| Formula | Space group | System | Theory | Remark | Result |
|---|---|---|---|---|---|
| trigonal Hf3TaSe8 | #164 | - | MS-PBEl | - | near-Fermi-level density of states (DOS, window half-width ≈ 0.4 eV) 0.237 states/eV per atom |
| Ba3Sr3Au4Zn4As8 | C2/m | - | PBEsol | - | mean bond length at the Ba site for 12-fold coordination 3.400 Å; mean bond length at the Sr site for 12-fold coordination 3.386 Å |
| PtNi5Al6 | Pmmm | neutral O interstitial, 24-atom cell | HSE12s | - | near-Fermi-level density of states (DOS, window half-width ≈ 0.4 eV) 0.253 states/eV per atom |
| tetragonal Sc4AuGa3 | #123 | (110) surface plane, 9.4 Å film | r2SCAN | - | γ_surf 1.2 J m⁻² |
| monoclinic Ba2SiSSe3 | #11 | - | PBEsol+D3(BJ) | doubtful: it includes the strain energy of another functional's geometry | E_form -1.6 eV atom⁻¹ |
| monoclinic TiMo3S5Se3 | #8 | neutral sulfur vacancy (site 4 of 5), 24-atom cell, from the pure elements | r²SCAN+D3(BJ)-ATM | - | formation energy E_f 3.5 eV |
| HgGaTeI | P3m1 | sheet, 3 layers | optB88-vdW | doubtful | ionization potential 4.6 eV |
| rhombohedral AgTlO2 | #166 | (11-20) surface plane, 6.9 Å film | LDA | - | γ_surf 0.7 J m⁻² |
| cubic RuCoGa2 | #225 | (110) surface plane, 10.3 Å film | LDA | - | E_vac − E_F 5.1 eV |
| gupeiite (triiron silicide) | - | tin incorporated on the iron sublattice (next to 8 Fe), 1 in 24 | r2SCAN | - | ΔE_sub 3.1 eV |
| L12 TiIr3 | Pm-3m | Pt substituting for Ti, 1 in 8 | optB88-vdW | doubtful: it includes the strain energy of another functional's geometry | ΔE_sub 3.7 eV |
| TaSi2C3 | I-4m2 | neutral H interstitial, 30-atom cell, from the pure elements | PET-OMat-S (machine-learned potential) | - | formation energy E_f 0.5 eV |